First-principles data

With r2SCAN+rVV10, we obtain for monoclinic EuI2 a mean Bader basin volume (Eu) of 22.4 Å³ and a mean Bader basin volume (I) of 48.5 Å³.

With r²SCAN, we obtain for Cu4Ge2ScSi2Y2 (Immm) a mean Bader basin volume (Y) of 14.4 Å³, a mean Bader basin volume (Sc) of 11.9 Å³, a mean Bader basin volume (Cu) of 14.2 Å³, a mean Bader basin volume (Ge) of 23.5 Å³ and a mean Bader basin volume (Si) of 18.5 Å³.

Calculations on F8In2NaW (C2/m) with r2SCAN+U yield a mean Bader basin volume (Na) of 9.7 Å³, a mean Bader basin volume (In) of 21.9 Å³, a mean Bader basin volume (W) of 11.4 Å³ and a mean Bader basin volume (F) of 15.5 Å³.

With r²SCAN, we obtain for BIr6Pa2 (Fm-3m) a mean Bader basin volume (Pa) of 16.6 Å³, a mean Bader basin volume (Ir) of 17.2 Å³ and a mean Bader basin volume (B) of 5.7 Å³.

With r²SCAN, we obtain for Cu6MnS8Ta (P-4m2) a mean Bader basin volume (Cu) of 13.8 Å³, a mean Bader basin volume (Mn) of 9.7 Å³, a mean Bader basin volume (Ta) of 12.9 Å³ and a mean Bader basin volume (S) of 27.2 Å³.

With r²SCAN, we obtain for Na5H7S4O18 (P-1) a mean Bader basin volume (Na) of 8.7 Å³, a mean Bader basin volume (H) of 1.5 Å³, a mean Bader basin volume (S) of 3.5 Å³ and a mean Bader basin volume (O) of 16.6 Å³.

With r2SCAN+rVV10, we obtain for La3Mg2Sb6 (C2/m) a mean Bader basin volume (La) of 23.9 Å³, a mean Bader basin volume (Mg) of 7.9 Å³ and a mean Bader basin volume (Sb) of 40.0 Å³.

With r2SCAN+rVV10, we obtain for CrS4Sb (C2/m) a mean Bader basin volume (Cr) of 9.6 Å³, a mean Bader basin volume (Sb) of 14.7 Å³ and a mean Bader basin volume (S) of 25.5 Å³.

Calculations on Br8Hg3Rb2 (C2/m) with r2SCAN+rVV10 yield a mean Bader basin volume (Rb) of 28.4 Å³, a mean Bader basin volume (Hg) of 25.0 Å³ and a mean Bader basin volume (Br) of 39.0 Å³.

Calculations on Ba2Sb2Zn (Cmc2_1) with r2SCAN+rVV10 yield a mean Bader basin volume (Ba) of 30.6 Å³, a mean Bader basin volume (Zn) of 20.5 Å³ and a mean Bader basin volume (Sb) of 49.1 Å³.

Calculations on Cr5W (Cmmm) with r²SCAN yield a mean Bader basin volume (W) of 18.0 Å³ and a mean Bader basin volume (Cr) of 12.3 Å³.

With r²SCAN, we obtain for AuIn3Ir2Y3 (P-62m) a mean Bader basin volume (Y) of 15.3 Å³, a mean Bader basin volume (Ir) of 29.3 Å³, a mean Bader basin volume (Au) of 25.9 Å³ and a mean Bader basin volume (In) of 21.7 Å³.

With r2SCAN+rVV10, we obtain for Cl8H2PbSn (C2/m) a mean Bader basin volume (Pb) of 25.1 Å³, a mean Bader basin volume (Sn) of 12.4 Å³, a mean Bader basin volume (H) of 3.2 Å³ and a mean Bader basin volume (Cl) of 31.4 Å³.

With r²SCAN, we obtain for O6Rb2Sr2U (C2/m) a mean Bader basin volume (Rb) of 26.8 Å³, a mean Bader basin volume (Sr) of 17.6 Å³, a mean Bader basin volume (U) of 14.5 Å³ and a mean Bader basin volume (O) of 17.9 Å³.

With r²SCAN, we obtain for Al13In3S21 (Cm) a mean Bader basin volume (In) of 33.4 Å³, a mean Bader basin volume (Al) of 5.2 Å³ and a mean Bader basin volume (S) of 33.0 Å³.

Calculations on C4H5CdN3O6 (P2_1/c) with r2SCAN+rVV10 yield a mean Bader basin volume (Cd) of 14.9 Å³, a mean Bader basin volume (C) of 5.7 Å³, a mean Bader basin volume (O) of 17.3 Å³, a mean Bader basin volume (N) of 13.1 Å³ and a mean Bader basin volume (H) of 1.8 Å³.